reaction cyclo[CH(Si)CHCHCHCH]* → (Cp)* + Si* on Si-terminated PtSi(011) (axes b < a < c) | optB88-vdW//rev-vdW-DF2 (remark: the same calculation in rev-vdW-DF2 missed its lab check) | activation barrier from the adsorbed reactant: 0.65 eV
rutile-structured TiO2, (100) film strained 25% of the way to the lattice of WO2, space group Pnnm | r²SCAN+rVV10 (remark: not checked against measurements) | share of O in the valence band edge: 0.95 | share of Ti in the valence band edge: 0.05 | share of Ti in the conduction band edge: 0.96
isolated neutral Na–Tl atom pair, lowest electronic state found, unrestricted calculation | scalar-relativistic CCSD(T) (remark: unlike r2SCAN's) | net number of unpaired spins (0.5 Å apart): 0.00 | net number of unpaired spins (1 Å apart): 4 | net number of unpaired spins (2.4 Å apart): 0.00 | net number of unpaired spins (2.6 Å apart): 0.00 | net number of unpaired spins (2.8 Å apart): 0.00
amorphous SiO2 with 4.1 OH per nm², O atom (in a molecule with no bond to the surface; bonded to H and C; donating an H bond to O) of intact adsorbed acetylacetone (enol), coverage 0.69 per nm² | r²SCAN ΔSCF on r²SCAN+rVV10 geometries (remark: its lab check passed, but had no case like this; one small patch, and a learned potential made the glass; the surface is metastable, as it has a lower form) | core-level O 1s binding energy (from the vacuum level of the adsorbate-free surface, calibrated to one measured line): 538.79 eV | core-level O 1s binding-energy shift (relative to the substrate's own line): 0.59 eV | initial-state part of the O 1s shift (relative to the substrate's own line): 0.72 eV | final-state (screening) part of the O 1s shift (relative to the substrate's own line): -0.13 eV
zinc-blende AlP [F-43m], Sn on the Al site (SnAl), Δμi = 0 for all elements, relative to the elemental phases | HSE (remark: not checked against measurements) | formation energy with Fermi level in mid gap: 1.33 eV | most stable charge with Fermi level in mid gap: 1 e | formation energy with Fermi level at valence band top (charge +1): 0.19 eV
Mo(CO)2* dissociation into Mo(CO)* and CO* on Mo(321) | r²SCAN+rVV10//rev-vdW-DF2 (remark: this method puts whole depositions too far uphill) | reaction energy (each species adsorbed separately): 0.29 eV
bare (100) face of TiN, reaction pyridine → C5H4N* + H* (by C-H scission, with the H going to the surface's N), A = 1.16 nm² per cell | r²SCAN+rVV10 (remark: not checked against measurements; its electronic state is in doubt) | reaction energy (from the separated reactants to the adsorbed products): -0.17 eV
β-Si3N4(0001), surface coverage 6.0 NH2 nm⁻² and 6.0 NH nm⁻², reaction N-SiH2(NHtBu)* + NH3 → N-SiH2(NH2)* + tBuNH2 (co-reactant's ligand exchange; following N-H* + SiH2(NHtBu)2 → N-SiH2(NHtBu)* + tBuNH2; the grafted Si is bonded to one NH of the surface), A = 1.50 nm² per surface cell | ωB97M-V//r²SCAN+rVV10 with a CCSD(T) cluster correction (remark: r2SCAN+rVV10 missed its lab check on barriers) | activation barrier (from the adsorbed state): 1.59 eV | transition-state energy (relative to the separated reactants): 1.23 eV | reverse barrier (from the adsorbed products): 1.66 eV | overall barrier (largest rise from any state to a later one, desorption included): 1.59 eV
gas-phase dissociative ionization e⁻ + Mn(MeCp)(CO) → Mn(MeCp)⁺ + CO + 2 e⁻ | r²SCAN-D4//ωB97X-D3(BJ) (remark: not checked against measurements) | thermochemical threshold energy at 0 K: 7.84 eV
amorphous indium-gallium oxide (1:5 In:Ga), O atom (bonded to 3 Ga; 3.49 Å from the defect) at interstitial H (charge -1; as H on metal; nearest metals Ga at 1.6 Å, In at 2.5 Å, Ga at 3.0 Å, Ga at 3.2 Å and Ga at 3.5 Å) | HSE06 on r²SCAN geometries (remark: such values missed their lab check; a learned potential made the glass; usually not the lowest form at this charge) | quadrupole coupling C_Q of ¹⁷O: 5.90 MHz
CCHCHCCHC adsorbed on Rh(111) precovered with 3.0 I per nm², 1.01 nm² cell | r²SCAN+rVV10//rev-vdW-DF2 (remark: the same calculation in rev-vdW-DF2 missed its lab check on clean surfaces; the slab's lower magnetic state isn't used) | formation energy (against CH4(g) and H2(g)): 7.34 eV | change in adsorption energy from the clean surface (positive if weaker): 0.63 eV
bare Ru(0001), C atom (bonded to 3 C and Ru; one of 2 alike) of intact adsorbed Ru(EtCp)2, coverage 0.99 per nm² | r²SCAN+rVV10 (remark: at best metastable, as a reacted form is lower) | shortest bond length C-C: 1.43 Å | longest bond length C-C: 1.50 Å | bond length C-Ru: 2.18 Å | height above the adsorbate-free surface's top heavy atom: 5.4 Å